r²SCAN predicts that La3Cu4Ga4 (Immm) has a bare plasma frequency ω_pl of 3.81 eV, a Fermi-surface rms average of v_F of 3.87 ×10⁵ m/s, a figure of merit ρ_0λ of 14.1 ×10⁻¹⁶ Ω m², an ω_p,min of 2.87 eV, a largest principal plasma frequency of 4.30 eV and a resistivity scaling figure of merit ρλ for the best axis of 10.7 ×10⁻¹⁶ Ω m².
r²SCAN gives hexagonal InZn (No. 194) a bare plasma frequency ω_pl of 8.30 eV, a Fermi-surface rms average of v_F of 13.6 ×10⁵ m/s, a figure of merit ρ_0λ of 10.0 ×10⁻¹⁶ Ω m², an ω_p,min of 7.80 eV, a largest principal plasma frequency of 8.54 eV and a resistivity scaling figure of merit ρλ for the best axis of 9.49 ×10⁻¹⁶ Ω m².
r²SCAN predicts that EuYbSi4N7 (P63mc) has a bare plasma frequency ω_pl of 0.45 eV, a Fermi-surface rms average of v_F of 0.38 ×10⁵ m/s, a figure of merit ρ_0λ of 99.2 ×10⁻¹⁶ Ω m², an ω_p,min of 0.07 eV, a largest principal plasma frequency of 0.55 eV and a resistivity scaling figure of merit ρλ for the best axis of 67.2 ×10⁻¹⁶ Ω m².
r2SCAN+rVV10 predicts that rhombohedral HfCaSb₂ (No. 160) has a bare plasma frequency ω_pl of 2.78 eV, a Fermi-surface rms average of v_F of 6.11 ×10⁵ m/s, a figure of merit ρ_0λ of 40.2 ×10⁻¹⁶ Ω m², an ω_p,min of 2.59 eV, a largest principal plasma frequency of 2.88 eV and a resistivity scaling figure of merit ρλ for the best axis of 37.3 ×10⁻¹⁶ Ω m².